{"compound": "orthorhombic Al5Ni", "space_group": "No. 65", "method": "DFT (PBE)", "N(E) within ~0.4 eV of EF [states/eV per atom]": 0.447}
{"compound": "orthorhombic Ag6InSn", "space_group": "No. 25", "system": "neutral vacancy on the Ag sublattice (V_Ag) (site 4 of 4), 32-atom host supercell, chemical potentials taken from the elemental phases", "method": "r2SCAN+D3(BJ)-ATM", "ΔEf [eV]": 0.70}